crystal & space group & case & functional & remark & result \\
\hline
Be13C5N2 & #119 & - & GGA-PBE & - & net moment 0.00 μB/atom \\
RbIn2NbSe6 & #1 & - & r2SCAN+rVV10 & - & density 4.75 g/cm³; energy above competing phases 90 meV/atom; cohesive energy 3.75 eV/atom \\
β-SrAl2O4 & #182 & - & r²SCAN & - & net moment 0.00 μB/atom \\
PdCl2 & #12 & - & G0W0 with spin-orbit coupling & - & calculated band gap 2.54 eV \\
Na2Co5I12 & #10 & - & r2SCAN+U & the magnetic order is undecided & net moment 0.00 μB/atom \\
IrSCl3 & #8 & - & r2SCAN+rVV10 & - & exfoliation energy 12.5 meV/Å² \\
ScZrN2 & #166 & - & r²SCAN & - & density 5.82 g/cm³; energy above competing phases 11 meV/atom; cohesive energy 6.92 eV/atom; states at Fermi level 0.24 per eV per atom \\
CsCuSe4 & P21 & - & r²SCAN & - & energy of formation -0.50 eV/atom \\
NaRuO2 & #12 & bands: r2scan, kelvin: 600 & r2SCAN+DMFT on the frontier bands at 600 K, paramagnetic & - & paramagnet's lasting local moment along one axis by DMFT on the frontier bands 1 μB \\
ordered K2.5Na0.5P & #187 & - & r²SCAN & - & density 1.78 g/cm³; energy above competing phases 16 meV/atom; cohesive energy 1.88 eV/atom \\
KAuI3 & #14 & non-spin-polarized & r2SCAN+rVV10 & - & shear modulus 6 GPa; Young's modulus 17 GPa \\
Ce2Ti2Ge2N & I4/mmm & - & GGA-PBE & - & net moment 0.00 μB/atom \\